DFT results

Compound; Space group; Case; Theory; Remark; Result
gas-phase dissociative electron attachment e⁻ + RuMeF → RuMe + F⁻; -; -; r2SCAN-D4//ωB97X-D3(BJ); not checked against measurements; minimum energy thermochemically required for the reaction at 0 K 1.42 eV
amorphous WO3 with an OH density of 4.1 nm⁻², as a model of native W oxide; -; "reaction MoCl5 → MoCl4* + Cl* at a full inhibitor layer of bis(dimethylamino)dimethylsilane (bound by SiMe2(NMe2)2 + 2 H* → SiC4H13N* + C2H7N; 2.0 per nm²), less one molecule per cell,, A = 1.46 nm² per cell"; r2SCAN+rVV10; "not checked against measurements; one patch of a glass that a learned potential made"; reaction energy with the products still adsorbed, referenced to the separated reactants -1.35 eV
clean Ru(0001); -; "tetrakis(dimethylamido)hafnium adsorbed on a full inhibitor layer of isopropanol (bound by iPrOH → C3H7O* + ½ H2; 3.8 per nm²), less one molecule per cell,, A = 1.57 nm² per cell"; optB88-vdW//r2SCAN+rVV10; "not checked against measurements; it binds more strongly between the inhibitors; the inhibitors move aside, over an unknown barrier"; molecular E_ads, negative for exothermic adsorption -0.46 eV
amorphous In-Ga-Zn oxide (In:Ga:Zn = 1:3:2); -; "Ga atom (neighbours O at 1.82, 1.85, 1.94 and 1.94 Å; nearest metal Zn at 2.94 Å; 7.2 Å from the defect) at an O vacancy (charge +1; the missing O was bonded to 2 Ga and 1 Zn; nearest metals Zn at 2.0 Å, Ga at 2.3 Å, Ga at 2.4 Å, Ga at 3.0 Å and In at 3.4 Å)"; r²SCAN; "not checked against measurements; a learned potential made the glass; this method's Ga and In couplings were 30 to 70% too small in two measured radicals; the isotropic part lacks core polarization; this form is never the stable one in HSE06"; "⁶⁹Ga isotropic HFC constant 50.5 MHz; ⁶⁹Ga hyperfine tensor eigenvalue closest to zero 48.8 MHz; gallium-69 principal hyperfine parameter A of intermediate magnitude 48.9 MHz; ⁶⁹Ga hyperfine tensor eigenvalue of greatest magnitude 53.9 MHz"
amorphous In-Ga-Zn oxide (In:Ga:Zn = 5:1:3); -; "O atom (of a hydroxyl; neighbours In at 2.25 Å (which has 6 O), In at 2.33 Å (5 O), In at 2.42 Å (6 O); H at 0.988 Å; 0.99 Å from the defect) at interstitial H (charge -1; as a hydroxyl; nearest metals Zn at 2.6 Å, In at 2.8 Å, In at 2.9 Å, In at 3.1 Å and In at 3.1 Å)"; r²SCAN; "not checked against measurements; a learned potential made the glass; metals trap two of the electrons, and in HSE06 such forms are almost never as stable as charge +1; includes a lasting rearrangement of the glass; without the cell's charged background, about 0.2 eV higher per unit of positive charge; with the core hole its sign may differ"; "initial-state O 1s core-level binding energy shift relative to the O average in the defect-free film -0.02 eV; initial-state O 1s core-level shift (CLS) from the same atom's binding energy in the pristine structure -0.15 eV"
Cd1 Se1; P6_3mc; Co_Cd at the (0001) I2 stacking fault, net charge 0 e; r²SCAN; not checked against measurements; "ΔE_seg (site adjacent to the fault plane, nearest position, negative = segregation favored) -0.016 eV; Δγ per 1% of sites (dilute random solution estimate) -0.4 mJ/m²"
Al(acac)I2 adsorbed on Al/Ni-terminated NiAl(110); -; acac: acetylacetonate; rev-vdW-DF2; -; "nearest-neighbour C_ads–Ni_surf distance 2.02 Å; nearest-neighbour C_ads–Al_surf distance 2.53 Å; nearest-neighbour O_ads–Al_surf distance 1.89 Å; nearest-neighbour I_ads–Ni_surf distance 2.87 Å; largest C-C bond length inside the adsorbate 1.52 Å; internal Al-O bond length of the adsorbate 1.81 Å"
Ti substituted at the Cu position in non-crystalline Cu50Ta50; -; site average; RPBE on r2SCAN geometries; "not checked against measurements; a learned potential made the glass; only 2 sites gave a value"; E_f of the substitutional defect relative to bulk Ti and bulk Cu 0.16 eV
gas-phase abstraction reaction of H atoms with Ga(C2H5)3 to give Ga(C2H4)(C2H5)2 and H2; -; -; PBE0-D3(BJ)//ωB97X-D3(BJ); -; H(products) − H(reactants) at 298 K -56.0 kJ/mol
clean Ir(111); -; "surface Ir atom (bonded to 9 Ir, and to I and Ti of the adsorbate; 0.1 Å above the adsorbate-free surface's top heavy atom; one of 2 alike) beside reacted TiI4 (split into I2Ti (on Ir) and 2 × I (on Ir)), at a coverage of 0.98/nm²"; r2SCAN on r2SCAN+rVV10 geometries; other products may be lower; "Q_Bader of Ir (ground state) -0.07 e; Bader charge of Ir with the core hole (hole charge included) -0.22 e"
gas-phase dissociative electron attachment e⁻ + RhCp(C2Me2) → RhCp⁻ + MeC≡CMe; -; C2Me2: 2-butyne; PBE0-D3(BJ)//ωB97X-D3(BJ); not checked against measurements; minimum energy thermochemically required for the reaction at 0 K 1.96 eV
the reaction Mo((CH3)3CN)2(N(CH3)2)2(g) + 9 CH3CH2OH(g) → Mo(s) + 9 CH3CHO(g) + 2 N2(g) + 12 CH4(g); -; -; optB88-vdW//rev-vdW-DF2; this method missed its lab check, putting depositions too far uphill; "electronic reaction energy ΔE_r 0.53 eV; Gibbs free energy change at 200 °C for gaseous reactants and products each at 1 bar -10.17 eV; Gibbs free energy change at 300 °C for gaseous reactants and products each at 1 bar -12.05 eV; Gibbs free energy change at 400 °C for gaseous reactants and products each at 1 bar -13.91 eV"